1. InGa2AsSb2 (space group P3m1), neutral As-on-Ga antisite (next to 4 Sb), 24-atom cell, from the pure elements: SevenNet-l3i5 (machine-learned potential) ΔE$_f$ 1.05 eV
2. ZrTaC2 (space group P3m1), neutral C vacancy (site 3 of 6), 36-atom cell, from the pure elements: DFT-LDA (remark: doubtful: it includes the strain energy of another functional's geometry) ΔE$_f$ 0.60 eV
3. Ba3Zr2TaO9 (space group P-3m1), neutral Ba-on-Zr antisite, 30-atom cell, from the pure elements: SCAN+rVV10 (remark: doubtful: it includes the strain energy of another functional's geometry) ΔE$_f$ 2.76 eV
4. CsCdCl2Br (space group P4/mmm), neutral Cs vacancy, 40-atom cell, from the pure elements: r2SCAN+D3(BJ) (remark: doubtful: it includes the strain energy of another functional's geometry) ΔE$_f$ 6.09 eV
5. orthorhombic SrCaGaSi (space group No. 38), neutral Sr vacancy defect, 28-atom cell, from the pure elements: r2SCAN meta-GGA ΔE$_f$ 2.87 eV
6. rhombohedral Cd$_6$HgS$_5$Se$_2$ (space group No. 160), neutral S vacancy defect (site 2 of 5), 42-atom cell, from the pure elements: PET-MAD-S 1.6+D3(BJ) (machine-learned potential) ΔE$_f$ 3.17 eV
7. monoclinic Ba$_3$CuIn (space group No. 12), neutral Cu vacancy defect, 30-atom cell, from the pure elements: r2SCAN meta-GGA ΔE$_f$ 0.21 eV
8. monoclinic Hf$_8$C$_4$N$_3$ (space group No. 12), neutral O interstitial, 30-atom cell, from the pure elements: r2SCAN meta-GGA (remark: doubtful) ΔE$_f$ -5.16 eV
9. tetragonal Ag$_3$Cu (space group No. 123), neutral Ag vacancy defect (site 1 of 4), 32-atom cell, Cu-rich: PET-MAD-S 1.6 (machine-learned potential) ΔE$_f$ 1.15 eV
10. hexagonal Hf$_6$CuGa$_2$ (space group No. 189), neutral Ga vacancy defect, 27-atom cell, from the pure elements: optB86b-vdW (remark: doubtful: it includes the strain energy of another functional's geometry) ΔE$_f$ 3.18 eV
11. rhombohedral ordered Ba$_{0.5}$Sr$_{0.5}$Te (space group No. 160), neutral Te vacancy defect (site 2 of 2), 28-atom cell, from the pure elements: SOGGA (remark: doubtful: it includes the strain energy of another functional's geometry) ΔE$_f$ 3.84 eV
12. hexagonal Mg$_2$RhAl$_3$ (space group No. 194), neutral Al-on-Rh antisite defect, 36-atom cell, from the pure elements: LAK (remark: doubtful: it includes the strain energy of another functional's geometry) ΔE$_f$ 2.34 eV
13. Rb2MgCl2Br2 (space group I4/mmm), neutral Mg vacancy, 35-atom cell, from the pure elements: SCAN+rVV10 (remark: doubtful: it includes the strain energy of another functional's geometry) ΔE$_f$ 7.70 eV
14. La2AgAl7 (space group P-4m2), neutral Al vacancy (site 5 of 5), 30-atom cell, from the pure elements: r2SCAN meta-GGA ΔE$_f$ 0.93 eV
15. tetragonal Pd$_2$Ni$_2$GeSi (space group No. 99), neutral Pd vacancy defect (next to 4 Ge, 4 Ni, 4 Pd and 1 Si), 24-atom cell, from the pure elements: PET-MAD-S 1.6 (machine-learned potential) ΔE$_f$ 1.55 eV
16. monoclinic InGa$_5$Se$_5$S (space group No. 8), neutral Se vacancy defect (site 1 of 5), 36-atom cell, from the pure elements: rVV10 ΔE$_f$ 2.71 eV
17. trigonal Sc$_2$InAl$_3$N$_6$ (space group No. 164), neutral native N interstitial, 48-atom cell, from the pure elements: DFT (PBEsol) ΔE$_f$ 3.90 eV
18. triclinic In$_4$Ga$_4$SSe$_7$ (space group No. 1), neutral Ga vacancy defect (site 4 of 4), 32-atom cell, from the pure elements: rVV10 (remark: doubtful: it relaxed to a cell whose proportions differ from the given one's by over 8%) ΔE$_f$ 2.25 eV
19. Mo3IrPtAl3 (space group R3), neutral Ir-on-Pt antisite, 32-atom cell, from the pure elements: DFT (PBEsol) ΔE$_f$ 0.00 eV
20. inverse Heusler Fe$_2$CoSi (space group No. 216), neutral Si vacancy defect, 32-atom cell, from the pure elements: r2SCAN+rVV10 (remark: doubtful: it includes the strain energy of another functional's geometry) ΔE$_f$ 3.79 eV
21. orthorhombic Li$_2$TaNbO$_6$ (space group No. 25), neutral O vacancy defect (next to 2 Li, 1 Nb and 1 Ta), 40-atom cell, from the pure elements: r2SCAN meta-GGA ΔE$_f$ 6.16 eV
22. triclinic YAu$_3$Ga$_2$ (space group No. 2), neutral Y-on-Au antisite defect (next to 3 Au, 5 Ga and 2 Y), 24-atom cell, from the pure elements: DFT (PBEsol) ΔE$_f$ 0.10 eV
23. orthorhombic Ag$_3$GaAl$_2$ (space group No. 59), neutral H interstitial, 24-atom cell, from the pure elements: PET-OMat-S (machine-learned potential) ΔE$_f$ 0.71 eV
24. CoAgCu (space group C2/m), neutral Cu-on-Co antisite, 36-atom cell, from the pure elements: HSE06 hybrid DFT (remark: doubtful: it includes the strain energy of another functional's geometry) ΔE$_f$ -0.83 eV